## SrLaNi8B2 (space group P6/mmm)
r2SCAN meta-GGA results
shortest Ni–B distance: 2.03 Å
d$_{NN}$(Ni–Ni): 2.50 Å
shortest Sr–Ni distance: 2.90 Å
shortest La–Ni distance: 2.94 Å

## InSnSe (space group P-3m1)
r2SCAN+rVV10 results
real part of the relative permittivity at 633 nm: 15
imaginary part of the dielectric function at 633 nm: 2.9

## Pd2BiSb (space group P-6m2)
r2SCAN meta-GGA results
elastic constant C$_{11}$: 138 GPa
elastic constant C$_{12}$: 102 GPa
elastic constant C$_{13}$: 83.1 GPa
elastic constant C$_{33}$: 149 GPa
elastic constant C$_{44}$: 41.0 GPa

## KYb$_{3}$F$_{10}$ (space group Fm-3m)
r2SCAN meta-GGA results
potassium 3p occupation number per atom: 6.0
band center ε_3p − E$_{VBM}$ of occupied K states: -10.57 eV
ytterbium 5d occupation number per atom: 0.9
band center ε_5d − E$_{VBM}$ of occupied Yb states: -3.75 eV
ytterbium 4f occupation number per atom: 13
band center ε_4f − E$_{VBM}$ of occupied Yb states: -1.06 eV

## LaYMn2Si2 (space group P4mm)
r2SCAN meta-GGA results
bulk elastic modulus: 74 GPa

## ZrTa$_{2}$Nb$_{3}$ (space group P4/mmm)
r2SCAN meta-GGA results
reflectance at 450 nm: 48 %
reflectance at 550 nm: 49 %
reflectance at 633 nm: 60 %
reflectance at 650 nm: 61 %

## Ba$_{4}$Lu$_{6}$O$_{13}$ (space group Iba2)
r2SCAN shifted to the HSE06 gap results
refractive index along the a axis at 589 nm: 1.94
refractive index for 589 nm light polarised parallel to the b-axis: 1.98
refractive index for 589 nm light polarised parallel to the c-axis: 1.96

## SrYIn2 (space group P4/mmm)
r2SCAN meta-GGA results
perceptual lightness L*: 83
a* value: -2
b*: 2
chroma in the CIE L*a*b* colour space: 3